Computed values

compound, space group, case, functional, "ratio of the best axis's power factor to that of a mix of grains, with electrons"
SrAlSnH, "P3m1, No. 156", "temperature: 600, doping: 20", DFT-r2SCAN, 1.36
SrMg3Sb2H2, "P-3m1, No. 164", "temperature: 600, doping: 20", DFT-r2SCAN, 1.16
SnSeS, "P2_1/m, No. 11", "temperature: 600, doping: 20", DFT-r2SCAN, 1.35